Calculated properties

ReNCl4 (rhenium nitride tetrachloride) (space group I4, no. 79), O-on-N substitution (O_N), substituted fraction x = 1/4
functional: r2SCAN meta-GGA
net magnetic moment of the simulation cell (spin only): 0.998 μB
maximum site-projected spin moment: 0.725 μB

θ-alumina, N-on-O substitution (N_O) (site 2 of 3), with 16.7% nitrogen
functional: PBE+D4
net magnetic moment of the simulation cell (spin only): 1 μB
maximum site-projected spin moment: 0.877 μB

Si6CN7 (space group P-3), far pair
functional: DFT-LDA
remark: doubtful: the moment doesn't fit the electron count, so bands are partly filled on this k-mesh
net magnetic moment of the simulation cell (spin only): 1 μB
maximum site-projected spin moment: 0.187 μB

CsK5Cl6 (space group C2/m), Te substituting for Cl (next to 6 K), 16.7% Te
functional: PBEsol+D3(BJ)
remark: doubtful: the moment doesn't fit the electron count, so bands are partly filled on this k-mesh
net magnetic moment of the simulation cell (spin only): 0.600 μB
maximum site-projected spin moment: 0.271 μB

Sc4Al3N7 (space group Immm), C substituting for N (next to 6 Al), 7.14% C
functional: DFT (PBEsol)
remark: doubtful
net magnetic moment of the simulation cell (spin only): 0.153 μB
maximum site-projected spin moment: 0.046 μB

CrO3 (chromium trioxide) (space group Ama2, no. 40), N-on-O substitution (N_O) (site 2 of 3), with 16.7% nitrogen
functional: mBJ
net magnetic moment of the simulation cell (spin only): 1 μB
maximum site-projected spin moment: 0.626 μB

WMoO6 (space group Pm), V substituting for W, 1 in 4
functional: rVV10
remark: doubtful
net magnetic moment of the simulation cell (spin only): 0.333 μB
maximum site-projected spin moment: 0.032 μB

Sb2Se3, Ge substituting for Sb (6-fold site) in a sheet, 6.25% Ge
functional: DFT (PBE)
net magnetic moment of the simulation cell (spin only): 1 μB
maximum site-projected spin moment: 0.148 μB

ordered Mg0.5Zn0.5Se (space group P3m1, no. 156), neutral Mg self-interstitial (Mg_i), simulation box of 36 atoms
functional: DFT (PBE)
remark: doubtful
net magnetic moment of the simulation cell (spin only): 0.002 μB

MgGeN2 (space group R3m), C substituting for N (next to 1 Ge), 1 in 32
functional: PBE+D3(BJ)
remark: doubtful: the moment doesn't fit the electron count, so bands are partly filled on this k-mesh
net magnetic moment of the simulation cell (spin only): 1.249 μB
maximum site-projected spin moment: 0.399 μB

Cs2IBr (space group I4/mmm), Se substituting for Br, under -0.8% of biaxial strain in the (001) plane, 1 in 8
functional: PBE+D3
net magnetic moment of the simulation cell (spin only): 1 μB
maximum site-projected spin moment: 0.773 μB

GeSi2N4 (space group R3m, no. 160), C-on-N substitution (C_N) (site 4 of 4), substituted fraction x = 1/16
functional: AM05
remark: doubtful
net magnetic moment of the simulation cell (spin only): 0.001 μB
maximum site-projected spin moment: 0.000 μB

GaP (gallium phosphide) (space group P3m1, no. 156), Ru-on-Ga substitution (Ru_Ga), substituted fraction x = 1/18
functional: DFT (PBE)
remark: doubtful
net magnetic moment of the simulation cell (spin only): 0.250 μB
maximum site-projected spin moment: 0.084 μB

delafossite CuYO2 (space group R-3m, no. 166), Cd-on-Cu substitution (Cd_Cu), with 14.3% cadmium
functional: DFT (PBEsol)
net magnetic moment of the simulation cell (spin only): 0.918 μB
maximum site-projected spin moment: 0.096 μB

Li2TaNbO6 (space group R-3, no. 148), W-on-Nb substitution (W_Nb), substituted fraction x = 1/4
functional: DFT (PBE)
remark: doubtful
net magnetic moment of the simulation cell (spin only): 0.001 μB
maximum site-projected spin moment: 0.000 μB

PbZr3O4F6 (space group Fm-3m), neutral Zr vacancy, 28-atom cell
functional: DFT (PBEsol)
remark: doubtful
net magnetic moment of the simulation cell (spin only): 0.001 μB
maximum site-projected spin moment: 0.000 μB